When AlGaPd₂Sr (No. 119) is calculated with HSE06 hybrid DFT (remark: doubtful: it includes the strain energy of another functional's geometry), the E_form is -0.79 eV atom⁻¹.

When Mg₃Pt₃Zn₂ (No. 71) is calculated with LAK (remark: doubtful: it includes the strain energy of another functional's geometry), the E_form is -0.72 eV atom⁻¹.